Computed values

Q: What does HSE06 give for CdMg₂SeTe₃Zn (#38)?
A: The wavenumber of the lowest-lying optical phonon at the Brillouin zone centre (negative if imaginary) is 32.20 cm⁻¹.